First-principles data

1. L10 CuNi: r²SCAN average v_F 3.067 10⁵ m/s